amorphous SiO₂ film surface with an areal OH density of 4.1/nm², reaction O-H* + SiH2I2 → O-SiHI2* + H2 at a full inhibitor layer of (dimethylamino)trimethylsilane (bound by SiMe3(NMe2) + H* → SiC3H9* + C2H7N; 2.8 per nm²), less one molecule per cell,, 1.45 nm² cell | r2SCAN+rVV10 (remark: an unconfirmed saddle; one patch of a glass that a learned potential made; the slab has a lower form) | reacting H-H distance at the transition state 1.66 Å | reacting Si-O distance at the transition state 1.81 Å | reacting O-H distance at the transition state (shortest of 3) 0.98 Å | reacting O-H distance at the transition state (longest of 3) 3.04 Å | reacting Si-H distance at the transition state 1.52 Å